Calculated properties

Formula & Case & Method & Remark & Result \\
\hline
NaCl-type ZnO with In on 8.33% of cation sites, compensated by 4.17% cation-site vacancies & zero pressure, one Zn42In4O48 SQS & PBEsol & not checked against measurements & unit-cell edge length a 4.300 Å \\
cubic diamond (carbon) & B-vacancy complex (VC–BC), M_tot = 0 μ_B at q = +1, M_tot = 1 μ_B at q = 0 & HISS & such barriers missed their lab check, and real ones can be far lower & classical activation energy for hole capture at charge 0, from the CC diagram 1.37 eV; Marcus activation energy for hole capture by the defect in charge state 0 1.13 eV \\
gas-phase dissociative electron attachment e⁻ + Cu(MeCp)2 → Cu(MeCp)⁻ + MeCp & - & ωB97M-V//ωB97X-D3(BJ) & not checked against measurements & thermodynamic threshold (T = 0 K) 1.25 eV \\
Al(acac)I2 adsorbed on Al/Cu-terminated η2-CuAl(001) (axes b < c < a) & acac: acetylacetonate & detailed balance with unit sticking on r²SCAN+rVV10//rev-vdW-DF2 & the same calculation in rev-vdW-DF2 missed its lab check on binding energies; some starts fell apart, so it may be short-lived & log10 k_des (s⁻¹) at 200 °C -6.4; log10 k_des (s⁻¹) at 300 °C -1.8; log10 k_des (s⁻¹) at 400 °C 1.4 \\